Formula & Space group & Case & Method & Remark & Result & measured \\
\hline
V₂Si₂O₇ & Fd-3m & N-on-O substitution (next to 2 Si), 1 in 28 & r2SCAN+D3(BJ)-ATM & doubtful: it includes the strain energy of another functional's geometry & substitutional energy 3.67 eV & - \\
YAlCO & R-3m & As substituting for C, 1 in 8 & MACE-MPA-0 (machine-learned potential) & - & substitutional energy -0.70 eV & - \\
In₅PdSc & P4/mmm & Ta-on-Sc substitution, 1 in 4 & WC & doubtful: it includes the strain energy of another functional's geometry & substitutional energy 2.97 eV & - \\
Ta2W3S10 & Cm & - & PET-MAD-S 1.6 (machine-learned potential) & doubtful: it includes the strain energy of another functional's geometry & enthalpy of formation -1.06 eV per atom & - \\
L10 VIr & P4/mmm & Nb substituting for Ir, 1 in 16 & vdW-DF3-opt1 & - & density of states N(E) averaged over approximately EF ± 0.4 eV 0.969 states/eV per atom & - \\
Ga₃PtFe₂U₃ & P3 & Au-on-Fe substitution (next to 6 Ga and 3 U), 1 in 6 & r2SCAN & doubtful: it includes the strain energy of another functional's geometry & substitutional energy -1.16 eV & - \\
HgKSe(001) surface & C2/m & 7.2 Å film & r2SCAN & - & calculated minimum direct band gap 1.380 eV & - \\
K3Cl2I & P-3m1 & (11-20) surface, 4.6 Å film & PBEsol & - & electron affinity 1.56 eV & - \\
AuNbTa & Ima2 & - & v2-sregTM & - & density of states N(E) averaged over approximately EF ± 0.4 eV 0.906 states/eV per atom & - \\
Cd₂Th(11-20) surface & P6/mmm & 10.0 Å film & PET-OMat-S (machine-learned potential) & - & surface energy σ 0.86 J/m^2 & - \\
chalcopyrite-type ZnSiP₂ & - & Pt-on-Zn substitution, 25% Pt & LDA+U & doubtful & total spin moment per cell 0.098 Bohr magnetons & - \\
MgYPd4Sn2 & R-3m & (10-10) surface, 6.7 Å film & r2SCAN+SOC & - & density of states N(E) averaged over approximately EF ± 0.2 eV 0.501 states/eV per atom & - \\
AlFe₃Sc₂ & P6₃/mmc & Ta-on-Sc substitution, 1 in 12 & PBEsol+DMFT & - & highest long-lived on-site d-electron moment in the paramagnetic (PM) phase 1.246 Bohr magnetons; max. d-shell μ_inst 2.114 Bohr magnetons & - \\
HfSi & - & (001) surface slab, about 8 Å thick & r2SCAN & - & density of states N(E) averaged over approximately EF ± 0.2 eV 0.713 states/eV per atom & - \\
W7Ag & Cmmm & (100) surface, 4.7 Å film & PBEsol & - & surface energy σ 3.49 J/m^2 & - \\
Ni₂InBiO₆ & R3 & - & HSE06 & - & density of states N(E) averaged over approximately EF ± 0.4 eV 0.278 states/eV per atom & - \\
InAl₃Cd₂O₈ & R-3m & - & TPSS & doubtful: it includes the strain energy of another functional's geometry & enthalpy of formation -2.24 eV per atom & - \\
PtFr₂H₄ & I4/mmm & neutral H vacancy, 28-atom cell & r2SCAN & - & total spin moment per cell 1 Bohr magnetons; maximum spin magnetic moment on a single atom 0.119 Bohr magnetons & - \\
Sn₂SrSe₃ & - & (010) surface slab, about 11 Å thick (on the ordered crystal's own axes), with S for the outermost Se & r2SCAN & doubtful: this method may have relaxed the cell to another structure than the given one & IP 4.75 eV & - \\
Hg₂Cd₃S₃Se₂(100) surface & C2 & 9.4 Å film & r2SCAN & - & IP 6.05 eV & - \\
In₄S₂Se₃Te & - & free-standing 2D crystal & HISS+SOC & doubtful & electron affinity 5.46 eV & - \\
RhLiSe₂(10-10) surface & P-3m1 & 13.0 Å film & HSE06 & - & calculated band gap Eg 1.01 eV & - \\
Ga₇InP₈ & R3m & C-on-P substitution (site 3 of 8), 1 in 24 & HSE06 & - & calculated maximum bandgap in the neighbourhood of the Fermi energy 1.884 eV; calculated energy separation between the highest filled and lowest empty states 0.000 eV & - \\
tetragonal ZrO₂ & - & - & PBEsol & - & calculated maximum bandgap in the neighbourhood of the Fermi energy 4.009 eV; calculated energy separation between the highest filled and lowest empty states 4.009 eV & band gap = 5.8 eV (tetragonal) \\
Hf₃ScN₂ & P-3m1 & neutral N vacancy (next to 4 Hf and 2 Sc), 36-atom cell & HSE06 & - & density of states N(E) averaged over approximately EF ± 0.4 eV 0.492 states/eV per atom & - \\
Zr3NbAl2C2 & P3m1 & - & PBEsol & - & average volume per atom 16.2 A^3/atom & - \\
GaFe₈(110) surface & I4/mmm & 11.9 Å film & r2SCAN & - & nearest-neighbor distance averaged over all atoms 2.463 Å; z_max − z_min of the slab's atomic positions 10.26 Å; shortest interatomic distance d_min 2.436 Å & - \\
Rh₂Zr₂SbAs & P-4m2 & - & HSE06 & - & calculated band gap Eg 1.52 eV & - \\
Pd₃CoLa₄Ge₄N₄ & I-42m & - & PBEsol & - & density of states N(E) averaged over approximately EF ± 0.4 eV 0.381 states/eV per atom; E_mix (ref. LaPdGeN and LaCoGeN, both P4/nmm) 0.596 meV atom⁻¹ & - \\
Ni₂PdCo₃ & P4/mmm & - & PBEsol & - & density of states N(E) averaged over approximately EF ± 0.2 eV 1.226 states/eV per atom; spin polarisation in the vicinity of the Fermi level -75.10 %; maximum spin magnetic moment on a single atom 1.762 Bohr magnetons & - \\
Bi₂Co₂TaSc(100) surface & Pmn2₁ & 8.6 Å film & PBEsol & - & IP 4.14 eV & - \\
Ca2WSeO8 & P2/c & - & PBEsol & - & enthalpy of formation -2.22 eV per atom & - \\